Simulation summary

Within DFT-r2SCAN, MgZn2-type ScTc2 is found to have an orbital-resolved DOS at EF for Sc 3d (eV⁻¹ per Sc atom) of 0.55 and an orbital-resolved DOS at EF for Tc 4d (eV⁻¹ per Tc atom) of 1.13. Heusler Cu2InMn was studied in DFT-r2SCAN, where its orbital-resolved DOS at EF for Cu 3d (eV⁻¹ per Cu atom) equals 0.079, its orbital-resolved DOS at EF for Mn 3d (eV⁻¹ per Mn atom) equals 0.49, its orbital-resolved DOS at EF for In 5s (eV⁻¹ per In atom) equals 0.052 and its orbital-resolved DOS at EF for In 5p (eV⁻¹ per In atom) equals 0.35. Within DFT-r2SCAN, HfNi5Sc4 in P4/mmm is found to have an orbital-resolved DOS at EF for Sc 3d (eV⁻¹ per Sc atom) of 0.58, an orbital-resolved DOS at EF for Hf 5d (eV⁻¹ per Hf atom) of 0.62 and an orbital-resolved DOS at EF for Ni 3d (eV⁻¹ per Ni atom) of 0.47. ScPTe in Pmmn was studied in r2SCAN+rVV10, where its orbital-resolved DOS at EF for Sc 3d (eV⁻¹ per Sc atom) equals 0.32, its orbital-resolved DOS at EF for P 3p (eV⁻¹ per P atom) equals 0.19, its orbital-resolved DOS at EF for Te 5s (eV⁻¹ per Te atom) equals 0.005 and its orbital-resolved DOS at EF for Te 5p (eV⁻¹ per Te atom) equals 0.43. O8SbSrV2 in C2/m was studied in r2SCAN+U, where its orbital-resolved DOS at EF for Sr 4d (eV⁻¹ per Sr atom) equals 0.018, its orbital-resolved DOS at EF for V 3d (eV⁻¹ per V atom) equals 0.57, its orbital-resolved DOS at EF for Sb 5s (eV⁻¹ per Sb atom) equals 0.57, its orbital-resolved DOS at EF for Sb 5p (eV⁻¹ per Sb atom) equals 0.015 and its orbital-resolved DOS at EF for O 2p (eV⁻¹ per O atom) equals 0.081. Within DFT-r2SCAN, Ti12In3Sb in Pmmm is found to have an orbital-resolved DOS at EF for Ti 3d (eV⁻¹ per Ti atom) of 1.11, an orbital-resolved DOS at EF for In 5s (eV⁻¹ per In atom) of 0.014, an orbital-resolved DOS at EF for In 5p (eV⁻¹ per In atom) of 0.25, an orbital-resolved DOS at EF for Sb 5s (eV⁻¹ per Sb atom) of 0.011 and an orbital-resolved DOS at EF for Sb 5p (eV⁻¹ per Sb atom) of 0.11. Within DFT-r2SCAN, La4PdC in C2/c is found to have an orbital-resolved DOS at EF for La 5d (eV⁻¹ per La atom) of 0.95, an orbital-resolved DOS at EF for La 4f (eV⁻¹ per La atom) of 0.090, an orbital-resolved DOS at EF for Pd 4d (eV⁻¹ per Pd atom) of 0.12 and an orbital-resolved DOS at EF for C 2p (eV⁻¹ per C atom) of 0.20. Within DFT-r2SCAN, Ca3Ge4Pt2Rh2 in Immm is found to have an orbital-resolved DOS at EF for Ca 3d (eV⁻¹ per Ca atom) of 0.25, an orbital-resolved DOS at EF for Rh 4d (eV⁻¹ per Rh atom) of 0.30, an orbital-resolved DOS at EF for Pt 5d (eV⁻¹ per Pt atom) of 0.30, an orbital-resolved DOS at EF for Ge 4s (eV⁻¹ per Ge atom) of 0.039 and an orbital-resolved DOS at EF for Ge 4p (eV⁻¹ per Ge atom) of 0.42. Within DFT-r2SCAN, CoDySi2 in Cmcm is found to have an orbital-resolved DOS at EF for Dy 5d (eV⁻¹ per Dy atom) of 0.47, an orbital-resolved DOS at EF for Co 3d (eV⁻¹ per Co atom) of 0.68 and an orbital-resolved DOS at EF for Si 3p (eV⁻¹ per Si atom) of 0.20. Within DFT-r2SCAN, RhSe2 in Pnnm is found to have an orbital-resolved DOS at EF for Rh 4d (eV⁻¹ per Rh atom) of 0.98 and an orbital-resolved DOS at EF for Se 4p (eV⁻¹ per Se atom) of 0.56. Within r2SCAN+rVV10, CeGa2GdI2 in P3m1 is found to have an orbital-resolved DOS at EF for I 5p (eV⁻¹ per I atom) of 0.012. Within DFT-r2SCAN, Y8PtP3Se4 in R-3m is found to have an orbital-resolved DOS at EF for Y 4d (eV⁻¹ per Y atom) of 0.93, an orbital-resolved DOS at EF for Pt 5d (eV⁻¹ per Pt atom) of 0.13, an orbital-resolved DOS at EF for P 3p (eV⁻¹ per P atom) of 0.10 and an orbital-resolved DOS at EF for Se 4p (eV⁻¹ per Se atom) of 0.091. IrPdScZr in F-43m was studied in DFT-r2SCAN, where its orbital-resolved DOS at EF for Sc 3d (eV⁻¹ per Sc atom) equals 0.53, its orbital-resolved DOS at EF for Zr 4d (eV⁻¹ per Zr atom) equals 0.84, its orbital-resolved DOS at EF for Ir 5d (eV⁻¹ per Ir atom) equals 0.27 and its orbital-resolved DOS at EF for Pd 4d (eV⁻¹ per Pd atom) equals 0.29. Within DFT-r2SCAN, La7Pt3 in P63mc is found to have an orbital-resolved DOS at EF for La 5d (eV⁻¹ per La atom) of 1.07, an orbital-resolved DOS at EF for La 4f (eV⁻¹ per La atom) of 0.10 and an orbital-resolved DOS at EF for Pt 5d (eV⁻¹ per Pt atom) of 0.12. Within DFT-r2SCAN, Sc2RhPt5 in Pbam is found to have an orbital-resolved DOS at EF for Sc 3d (eV⁻¹ per Sc atom) of 0.34, an orbital-resolved DOS at EF for Rh 4d (eV⁻¹ per Rh atom) of 1.28 and an orbital-resolved DOS at EF for Pt 5d (eV⁻¹ per Pt atom) of 0.73. Within DFT-r2SCAN, Cr2PdRh9 in P4/mmm is found to have an orbital-resolved DOS at EF for Cr 3d (eV⁻¹ per Cr atom) of 0.71, an orbital-resolved DOS at EF for Rh 4d (eV⁻¹ per Rh atom) of 0.89 and an orbital-resolved DOS at EF for Pd 4d (eV⁻¹ per Pd atom) of 0.54.